Computed values

## monoclinic Ca4AuBi intermetallic (P21/m)
DFT-r2SCAN results
minimum calcium–gold bond distance d_min: 2.93 angstrom
minimum calcium–bismuth bond distance d_min: 3.26 angstrom

## orthorhombic vanadium rhodium germanide V2Rh5Ge (Pbam)
DFT-r2SCAN results
net magnetization: 0.00 μ_B/atom

## tetragonal BaGa2Sn2 intermetallic (I4/mmm)
DFT-HSE06 results
theoretical electronic band gap: 0.00 eV

## triclinic calcium manganese tungsten oxide Ca3Mn2W2O12 (P1)
r2SCAN+U results
largest sphere-integrated spin magnetic moment: 3.28 μ_B

## C11H12O5 (Cc)
r2SCAN+rVV10 results
theoretical minimum direct band gap: 3.90 eV

## Sr3Ni3Cu (Cmcm)
DFT-r2SCAN results
Ni 3d PDOS per atom integrated over occupied states: 9.1
centroid of the occupied Ni 3d PDOS (EF = 0): -1.38 eV
Cu 3d PDOS per atom integrated over occupied states: 9.8
centroid of the occupied Cu 3d PDOS (EF = 0): -2.78 eV

## monoclinic Ru2GeP (P21/c)
DFT-r2SCAN results
remark: metallic, and in good metals electrons carry most of the heat
bulk modulus divided by modulus of rigidity: 2.10
longitudinal elastic wave velocity (vl): 6.24 km s⁻¹
transverse acoustic velocity: 3.37 km s⁻¹
average sound speed v_avg: 3.76 km s⁻¹
θ_Debye: 464 K
minimum lattice thermal conductivity: 1.2 W m-1 K-1

## monoclinic potassium cadmium plutonium oxide K3Cd2PuO6 (C2/m)
DFT-r2SCAN results
atomic volume: 15.4 Å³/atom